With transition-state theory on rev-vdW-DF2//r2SCAN+rVV10, we obtain for bis(ethylcyclopentadienyl)ruthenium adsorbed on a full inhibitor layer of butanoic acid (bound by nPrCOOH + NH2* → C4H7O2* + NH3; 4.3 per nm²) on a-Si3N4 slab terminated by NH2 (4.3 nm⁻²) and NH (4.3 nm⁻²) (1.16 nm² cell, gas at 10 Pa) (remark: not checked against measurements; one patch of a glass that a learned potential made; the slab has a lower form; with estimated vibrations) a log10 of the equilibrium fractional coverage by the intact molecule, ignoring reactions (250 °C) of -8.1.